{"compound": "AuHfF6", "space_group": "I4/mmm", "method": "r²SCAN", "ρ_calc [g/cc]": 5.24}
{"compound": "Li3AmO4", "space_group": "I4/mmm", "method": "r2SCAN shifted to the HSE06 gap", "long-wavelength refractive index": 2.09, "high-frequency dielectric constant ε∞": 4.35, "n(589 nm)": 2.15, "Δn (long-wavelength limit)": 0.181, "birefringence value (Δn) at λ = 589 nm": 0.186, "Abbe value": 20}
{"compound": "Li2SnGeBr6", "space_group": "R3, No. 146", "method": "r2SCAN+rVV10", "number of 4p electrons per bromine atom in filled states": 5.4, "centre of gravity of the occupied Br 4p states with respect to the top of the valence band [eV]": -2.17}
{"compound": "Gd2Pd2Cd", "space_group": "P4/mbm, No. 127", "method": "r²SCAN", "bulk elastic modulus [GPa]": 85}
{"compound": "Sr4Cu2Zn3", "space_group": "C2/m, No. 12", "method": "r²SCAN", "unscreened free-electron (Drude) plasma energy [eV]": 3.28, "smallest principal Drude plasma energy ħω_p [eV]": 2.74, "lowest plasmon energy [eV]": 9.55, "quasi-static Q_LSPR (−ε1/ε2) at 633 nm": 0.93, "solar absorptance of an opaque sample [%]": 34, "luminous transmittance of a 10 nm thick film [%]": 43}
{"compound": "ScRuIrIn", "space_group": "Pmmm, No. 47", "method": "r²SCAN", "atomic volume [Å³ per atom]": 16.4}
{"compound": "PbYAgF6", "space_group": "P-31c, No. 163", "method": "r²SCAN", "splitting of the top two valence bands [eV]": 0.00}
{"compound": "ScMgHf2N", "space_group": "P4/mmm, No. 123", "method": "r²SCAN", "ε″ (interband, 3 eV)": 12, "ε″ (interband, 5 eV)": 5.3}
{"compound": "Ba2AgZn3Bi4", "space_group": "P-4m2, No. 115", "method": "r2SCAN+rVV10", "small-sphere absorption in water over the 400–700 nm range [μm²/μm³]": 13, "small-sphere absorption in water over the 700–1350 nm range [μm²/μm³]": 6.4}
{"compound": "C15H18O5S2", "space_group": "Cc", "method": "r2SCAN+rVV10", "DOS effective mass md* of the conduction band [m0]": 7.8, "conduction band effective density of states Nc at room temperature [cm⁻³]": 5.5e+20, "energy distance from the lowest conduction band to the next [eV]": 0.00, "effective mass (holes) [m0]": 21, "valence band DOS mass [m0]": 14, "VB effective density of states at room temperature [cm⁻³]": 1.2e+21}
{"compound": "RbInSnF6", "space_group": "P312, No. 149", "method": "HSE", "theoretical band-gap energy [eV]": 4.80}
{"compound": "Zr3Mn2", "space_group": "C2/c, No. 15", "method": "r²SCAN", "DOS at the Fermi level [per eV per atom]": 0.98}